* Ca2HfSnN4 (P2/m), 119Sn Mössbauer spectrum: DFT (r2SCAN) isomer shift against CaSnO3 or SnO2 (Sn) 0.66 mm/s, quadrupole splitting (Sn) -0.50 mm/s, field gradient Vzz (Sn) 5.93 ×10²¹ V/m², field gradient's asymmetry (Sn) 0.35
* Cu2ZnSnTe2Se2 (C2), 119Sn Mössbauer spectrum: r²SCAN+rVV10 isomer shift against CaSnO3 or SnO2 (Sn) 2.01 mm/s, quadrupole splitting (Sn) -0.22 mm/s, field gradient Vzz (Sn) 2.31 ×10²¹ V/m², field gradient's asymmetry (Sn) 0.96
* Ce3CuSnS7 (P6_3), 119Sn Mössbauer spectrum: DFT (r2SCAN) isomer shift against CaSnO3 or SnO2 (Sn) 1.34 mm/s, quadrupole splitting (Sn) 0.23 mm/s, field gradient Vzz (Sn) -2.74 ×10²¹ V/m², field gradient's asymmetry (Sn) 0.00
* Cs4BaSn3Se9 (R3), 119Sn Mössbauer spectrum: r²SCAN+rVV10 isomer shift against CaSnO3 or SnO2 (Sn) 1.54 mm/s, quadrupole splitting (Sn) -0.89 mm/s, field gradient Vzz (Sn) 9.74 ×10²¹ V/m², field gradient's asymmetry (Sn) 0.82